Simulation summary

amorphous SiO2 with 4.1 OH/nm², reaction O-H* + HfCl4 → O-HfCl3* + HCl at a full inhibitor layer of butylphosphonic acid (bound by BuPO3H2 + OH* → PC4H10O3* + H2O; 3.4 per nm²), less one molecule per cell,, A = 1.45 nm², P = 10 Pa | transition-state theory on rev-vdW-DF2//r²SCAN+rVV10 (remark: not checked against measurements; one patch of a glass that a learned potential made; the slab has a lower form; with estimated vibrations) | log10 of the site-normalised net rate (s⁻¹) at 150 °C, parallel reactions not considered: -1.0 | log10 of the site-normalised net rate (s⁻¹) at 250 °C, parallel reactions not considered: 1.7 | log10 of the site-normalised net rate (s⁻¹) at 350 °C, parallel reactions not considered: 3.4
amorphous Al2O3 with an OH density of 7.2 per nm², holding the product of O-H* + MoOCl4 → O-MoOCl3* + HCl, reaction MoOCl3* + H2 → MoHCl3(OH)*, A = 1.11 nm², P = 10 Pa | transition-state theory on r²SCAN+rVV10 (remark: not checked against measurements; one patch of a glass that a learned potential made; the product can fall back, so it assumes a further step that takes 1 s; the slab has a lower form; with estimated vibrations) | log10 of the site-normalised net rate (s⁻¹) at 150 °C, parallel reactions not considered: -18.7 | log10 of the site-normalised net rate (s⁻¹) at 250 °C, parallel reactions not considered: -15.2 | log10 of the site-normalised net rate (s⁻¹) at 350 °C, parallel reactions not considered: -14.5 | log10 of the site-normalised net rate (s⁻¹) at 450 °C, parallel reactions not considered: -14.2
a-Si3N4 with 4.3 NH2/nm² and 4.3 NH/nm², reaction N-H* + Ru(tmm)(CO)3 → N-Ru(CO)3(tmm·H)* (Ru(tmm)(CO)3 = tricarbonyl(trimethylenemethane)ruthenium) at a full inhibitor layer of acetylacetone (enol) (bound by Hacac + NH2* → C5H7O2* + NH3; 3.4 per nm²), less one molecule per cell,, A = 1.16 nm², P = 10 Pa | transition-state theory on rev-vdW-DF2//r²SCAN+rVV10 (remark: not checked against measurements; its edge-sharing tetrahedra may be unusually reactive; one patch of a glass that a learned potential made; other bonds change too; the product can fall back, so it assumes a further step that takes 1 s; the slab has a lower form; with estimated vibrations) | log10 of the site-normalised net rate (s⁻¹) at 150 °C, parallel reactions not considered: -27.5 | log10 of the site-normalised net rate (s⁻¹) at 250 °C, parallel reactions not considered: -23.2 | log10 of the site-normalised net rate (s⁻¹) at 350 °C, parallel reactions not considered: -21.6
Ru(0001), with a quarter layer of O in hcp hollows (2×2), reaction SiMe3(NMe2) → C5H14NSi* + H* (by C-H scission, on the surface's metal atoms; SiMe3(NMe2) = (dimethylamino)trimethylsilane), 1.01 nm² cell, gas at 10 Pa | transition-state theory on optB88-vdW//r²SCAN+rVV10 (remark: r2SCAN+rVV10 missed its lab check on sticking probabilities; assumes that the H is carried off) | log10 of the site-normalised net rate (s⁻¹) at 150 °C, parallel reactions not considered: 4.4 | log10 of the site-normalised net rate (s⁻¹) at 250 °C, parallel reactions not considered: 4.3 | log10 of the site-normalised net rate (s⁻¹) at 350 °C, parallel reactions not considered: 4.2 | log10 of the site-normalised net rate (s⁻¹) at 450 °C, parallel reactions not considered: 3.8
clean Mo(110) surface, reaction MoO2Cl2 → MoO2Cl* + Cl* at a full inhibitor layer of aniline (bound by aniline → C6H6N* + ½ H2; 2.6 per nm²), less one molecule per cell,, A = 1.54 nm², P = 10 Pa | transition-state theory on r²SCAN+rVV10 (remark: not checked against measurements; the product can fall back, so it assumes a further step that takes 1 s; with estimated vibrations) | log10 of the site-normalised net rate (s⁻¹) at 250 °C, parallel reactions not considered: -0.4 | log10 of the site-normalised net rate (s⁻¹) at 400 °C, parallel reactions not considered: -0.3 | log10 of the site-normalised net rate (s⁻¹) at 550 °C, parallel reactions not considered: -0.3
bare W(110), reaction HfCp(NMe2)3 → C11H22HfN3* + H* (by C-H scission; HfCp(NMe2)3 = (cyclopentadienyl)tris(dimethylamido)hafnium) at a full inhibitor layer of 3-hexyne (bound by hexyne → C6H9* + ½ H2; 3.4 per nm²), less one molecule per cell,, 1.48 nm² cell, gas at 10 Pa | transition-state theory on rev-vdW-DF2//r²SCAN+rVV10 (remark: not checked against measurements; assumes that the H is carried off; with estimated vibrations) | log10 of the site-normalised net rate (s⁻¹) at 150 °C, parallel reactions not considered: -6.9 | log10 of the site-normalised net rate (s⁻¹) at 250 °C, parallel reactions not considered: -6.9 | log10 of the site-normalised net rate (s⁻¹) at 350 °C, parallel reactions not considered: -6.9
monoclinic ZrO2(-111), hydroxylated (4.5 bridging OH per nm²), reaction Ru(PhEt)(Et-chd) → Ru(PhEt)* + Et-chd (Ru(PhEt)(Et-chd) = (1-ethyl-1,4-cyclohexadiene)(ethylbenzene)ruthenium), A = 1.33 nm², P = 10 Pa | transition-state theory on optB88-vdW//r²SCAN+rVV10 (remark: r2SCAN+rVV10 missed its lab check on sticking probabilities; a lower path may exist; a structure isn't fully relaxed; with estimated vibrations) | log10 of the site-normalised net rate (s⁻¹) at 150 °C, parallel reactions not considered: -14.1 | log10 of the site-normalised net rate (s⁻¹) at 250 °C, parallel reactions not considered: -11.7 | log10 of the site-normalised net rate (s⁻¹) at 350 °C, parallel reactions not considered: -10.0 | log10 of the site-normalised net rate (s⁻¹) at 450 °C, parallel reactions not considered: -8.8
bare TiN(100) slab, reaction [C2H6N]* + Ru(EtCp)2 → EtCp* + [C2H6N]Ru(EtCp) (Ru(EtCp)2 = bis(ethylcyclopentadienyl)ruthenium) at a full inhibitor layer of bis(dimethylamino)dimethylsilane (bound by SiMe2(NMe2)2 → SiC4H12N* + C2H6N*; 1.1 per nm²), A = 1.78 nm², P = 10 Pa | transition-state theory on rev-vdW-DF2//r²SCAN+rVV10 (remark: not checked against measurements; from a constrained structure, not a true saddle; the final products' energy is unknown; with estimated vibrations) | log10 of the site-normalised net rate (s⁻¹) at 150 °C, parallel reactions not considered: -42.7 | log10 of the site-normalised net rate (s⁻¹) at 250 °C, parallel reactions not considered: -34.7 | log10 of the site-normalised net rate (s⁻¹) at 350 °C, parallel reactions not considered: -29.2